Calculated properties

Within r2SCAN+rVV10 on rescaled r2SCAN geometries, one Cl atom captured by the W monovacancy in tetragonal tungsten disilicide in I4/mmm (remark: not checked against measurements) is found to have a log₁₀(N_vac/N_host) for a trapped Cl fraction of 0.5 at T = 100 °C of -84.0, a log₁₀(N_vac/N_host) for a trapped Cl fraction of 0.5 at T = 400 °C of -46.8 and a log₁₀(N_vac/N_host) for a trapped Cl fraction of 0.5 at T = 800 °C of -29.6.